optB88-vdW//rev-vdW-DF2 run on MoCl₅ on Zn-precovered Mo(110) (14.3 Zn/nm²), supercell area of 1.12 nm² (remark: the same calculation in rev-vdW-DF2 missed its lab check on clean surfaces) finished: adsorption energy (negative if bound) = -2.88 eV